DFT results

1. zirconium copper silicide Zr$_2$CuSi$_4$ (Cmcm): r²SCAN modulus of rigidity (G) 98.2 GPa, Young's modulus E 237 GPa, lateral contraction ratio ν 0.21, ρ 5.31 g cm⁻³, incompressibility K 133 GPa, A$_U$ 0.38
2. 2Ha-tantalum(IV) selenide: r2SCAN+rVV10 shifted to the HSE06 gap zero-frequency electronic refractive index 4.96, ε$_{inf}$ 24.6, n(589 nm) 2.82, optical anisotropy Δn in the long-wavelength limit 1.928, birefringence (λ = 589 nm) 0.538, direct optical absorption onset E$_{onset}$ at 1 μm⁻¹ 0.52 eV
3. Na3PaPu2Se6 (C2/m): r2SCAN+rVV10 number of electrons in occupied 6d states per Pa atom 2.4, number of electrons in occupied 5f states per Pa atom 1.8, occupied Pa 5f band centre relative to E$_F$ -1.38 eV, number of electrons in occupied 6d states per Pu atom 1.9, number of electrons in occupied 5f states per Pu atom 5.5, occupied Pu 5f band centre relative to E$_F$ -0.91 eV
4. copper nickel fluoride CuNiF$_6$ (R-3): r2SCAN+U zz component of the Cu electric-field-gradient tensor in its principal axis system -0.192 ×10²¹ V/m², (V$_{xx}$ − V$_{yy}$)/V$_{zz}$ at the Cu site 0.00, abs(C$_Q$) for Cu 1.02 MHz, Cu NQR frequency ν$_{NQR}$ (highest line) 0.511 MHz, zz component of the Ni electric-field-gradient tensor in its principal axis system 15.6 ×10²¹ V/m², (V$_{xx}$ − V$_{yy}$)/V$_{zz}$ at the Ni site 0.00
5. scandium copper germanide ScCu$_2$Ge$_2$ (I4/mmm): r²SCAN average volume per atom 15.6 Å3/atom
6. U2HfS6 (C2/m): HSE06 calculated band gap 1.92 eV
7. P$_2$SnTe$_3$Y$_6$ (C2/m): r2SCAN+rVV10 number of electrons in occupied 4d states per Y atom 2.1, number of electrons in occupied 5s states per Sn atom 1.3, occupied Sn 5s band centre relative to E$_F$ -7.49 eV, number of electrons in occupied 5p states per Sn atom 3.2, occupied Sn 5p band centre relative to E$_F$ -1.75 eV, number of electrons in occupied 3p states per P atom 4.0
8. Au2InAlTe4 (I-4): r²SCAN r²SCAN bandgap excluding SOC 0.22 eV
9. Sc-Mg-Pt compound Sc$_2$Mg$_2$Pt$_3$ (R-3m): r²SCAN bulk modulus B 109 GPa
10. CCr$_2$Hf$_2$Si$_2$ (C2/m): r²SCAN formation energy per atom -0.52 eV per atom
11. maricite-type sodium iron(II) phosphate: r2SCAN+U electron effective mass m$_n$* (density of states) 33 m0, conduction band effective density of states N$_c$ at 300 K 4.7e+21 cm^-3, energy separation to the next conduction band of the same spin 0.00 eV, hole effective mass 28 m0, m$_h$* (DOS) 19 m0, effective valence band density of states (300 K) 2.1e+21 cm^-3
12. CrMgO$_7$P$_2$ (P-1): r2SCAN+U shifted to the HSE06 gap direct optical absorption onset E$_{onset}$ at 1 μm⁻¹ 4.85 eV, calculated energy difference ΔE (absorption onset minus band gap) 0.55 eV, direct optical absorption onset E$_{onset}$ at 10 μm⁻¹ 7.76 eV, linear absorption coefficient (direct transitions, 589 nm) 0.00 per μm, ideal PCE at 0.5 μm absorber thickness (direct transitions only) 0.0 %